{"compound": "monoclinic Mg4Hg6Te3S5Se2", "space_group": "C2, monoclinic", "method": "r²SCAN", "orientationally averaged effective hole mass (harmonic average) [m0]": 0.300, "energy of mixing ΔE_mix (reference states: Mg2Hg3S4Se and Mg2Hg3Te4Se, both in space group I-4m2) [meV atom⁻¹]": 26.46}
{"compound": "monoclinic GaAl4InP3Sb3", "space_group": "Pm, monoclinic", "method": "r²SCAN", "orientationally averaged effective hole mass (harmonic average) [m0]": 0.258, "GH [GPa]": 38.63, "Young's modulus (Voigt–Reuss–Hill average) [GPa]": 97.12, "energy of mixing ΔE_mix (reference states: GaAl5P3Sb3 and GaIn5P3Sb3, both in space group Pmm2) [meV atom⁻¹]": 5.910, "VRH Poisson's ratio": 0.257, "Vickers hardness HV from an empirical formula [GPa]": 5.833}
{"compound": "Rb2BaCd2S4", "space_group": "C2/m", "method": "GGA-PBEsol", "remark": "doubtful", "orientationally averaged effective hole mass (harmonic average) [m0]": 1.261}
{"compound": "rhombohedral Co3RhTe4Br4", "space_group": "R3m, rhombohedral", "method": "rVV10", "remark": "doubtful", "orientationally averaged effective hole mass (harmonic average) [m0]": 1.453}